Ag24(CO4)(AsO4)6(SO4) in R3 was studied in hybrid DFT (HSE06), where its density equals 6.41 g/cm³ and its energy above competing phases equals 30 meV/atom.